Simulation summary

The recoil ejection of Cl from the surface of Cl-modified (100) Si (2×1 reconstruction, starting termination of one H per dimer atom, 5.1 Cl-for-H substitutions per nm²) (outermost Cl coordinated to 1 Si of the surface, one run after a 5.07 eV kick straight out along the normal, lateral cell area 1.18 nm², 0 K) was studied in r2SCAN molecular dynamics, where its maximum force opposing ejection of the Cl atom equals 2.69 eV/Å, its upward shift of the chlorine atom where the force is largest equals 0.60 Å, its zenith angle of the direction of travel as the ejected Cl clears the surface equals 21 °, its lateral translational energy of Cl upon detachment from the surface equals 0.06 eV, its slab kinetic energy as the Cl atom clears the surface equals 0.36 eV and its greatest atomic displacement in the substrate at the instant the recoiling Cl escapes equals 0.27 Å. Within r2SCAN molecular dynamics, the recoil ejection of Cl from the surface of Si0.5Ge0.5(100)(2×1) with one H at each end of every dimer, after taking up 1.6 × 10¹⁴ HCl/cm² (outermost Cl coordinated to 1 Si of the surface, one run after a 4.934 eV kick straight out along the normal, lateral cell area 1.22 nm², 0 K) is found to have a maximum force opposing ejection of the Cl atom of 2.53 eV/Å, an upward shift of the chlorine atom where the force is largest of 0.60 Å, a zenith angle of the direction of travel as the ejected Cl clears the surface of 14 °, a lateral translational energy of Cl upon detachment from the surface of 0.04 eV, a slab kinetic energy as the Cl atom clears the surface of 0.37 eV and a greatest atomic displacement in the substrate at the instant the recoiling Cl escapes of 0.24 Å.